| Formula | Symmetry | Functional | Remark | Highest optical phonon frequency at Γ [cm⁻¹] |
|---|---|---|---|---|
| monoclinic Ag₃TaS₂Te₂ | C2 | hybrid DFT (HSE06) | without LO-TO splitting | 401 |
| rhombohedral InGa₂BAs₄ | R3m | PET-MAD-S 1.6 (machine-learned potential) | without LO-TO splitting | 622 |